SOGGA predicts that hexagonal NaAs₄N₃O₆ in P6/mmm, #191 (remark: doubtful: it includes the strain energy of another functional's geometry) has an enthalpy of formation of -0.90 eV atom⁻¹.

r²SCAN+D3(BJ) predicts that monoclinic In₂Se₅ in Cc, #9 (-1% [100] uniaxial strain) has a longest In–neighbour distance in the first coordination sphere of 2.737 Å and an average transverse strain of 0.249 %.

r²SCAN gives tetragonal PtCoGeSi in P4mm, #99 (using the PtTiGeSi cell parameters) (remark: doubtful: differences from other cells or methods may come from unequal k-meshes, smearings or other settings) an elastic stiffness coefficient c11 of 16.69 GPa, an elastic stiffness coefficient c12 of 76.00 GPa, an elastic stiffness coefficient c13 of 77.63 GPa, an elastic stiffness coefficient c33 of 113.8 GPa and an elastic stiffness coefficient c44 of 59.29 GPa.

MACE-MPA-0 (machine-learned potential) predicts that trigonal RbMgBiCl₆ in P312, #149 has a V/N of 34.2 Å3/atom.